Computed values

HSE gives Ni(Ti) in antiferrodistortive TiSrO3 (charge -2, spin 1, about C4h symmetry) (remark: some of the distortion may be the host's own) a total nickel spin population of 1.74 electrons, a total oxygen spin population of 0.21 electrons, a total strontium spin population of -0.01 electrons and a total titanium spin population of 0.06 electrons.